* TaN (P-62m), Ni on N's site: DFT (r2SCAN) net Bader charge of nickel -1.16 e, Ni site moment, m(Ni) 0 Bohr magnetons, defect relaxation volume 10.1 Å3, minimum Ni-Ta distance 2.17 Å
* Nb4N3 (I4/mmm), Ni migration by the interstitial mechanism: DFT (r2SCAN) Bader charge on Ni in the most stable configuration -1.21 e, magnetic moment of Ni in the lowest-energy state 0 Bohr magnetons, relaxation volume in the lowest-energy state 10.2 Å3, d_min(Ni-Nb) in the lowest-energy configuration 2.27 Å